First-principles data

Within hybrid DFT (HSE06), Ba2TaO4 (space group I4/mmm) is found to have a density of 7.74 g cm⁻³ and an E_hull (compound itself excluded from the hull) of 82 meV atom⁻¹.
indium tin sulfide (InSnS₂) (space group R-3m) was studied in DFT (PBEsol), where its magnetization M equals 0.0 μ_B/atom.